- covellite copper(II) sulfide (No. 194): r²SCAN+rVV10 mean voltage with Li down to 0.05 V 1.98 V, capacity for Li down to 0.05 V 561 mAh/g, change of volume with Li down to 0.05 V 72 %
- ScNb₂O₆ (No. 136): DFT (r2SCAN) mean voltage with Li down to 0.05 V 0.92 V, capacity for Li down to 0.05 V 738 mAh/g, change of volume with Li down to 0.05 V 61 %
- Cu₂MoSe₄ (No. 121): DFT (r2SCAN) mean voltage with Li down to 0.05 V 1.58 V, capacity for Li down to 0.05 V 448 mAh/g, change of volume with Li down to 0.05 V 58 %